formula, space group, system, functional, WF [eV], experiment
Sc3SnC, Pm-3m, (310) surface, DFT-r2SCAN, 3.1, -
Ga, C2/c, (011) surface, DFT-r2SCAN, 4.1, Ga (Cmce): work function = 4.2 eV (metallic)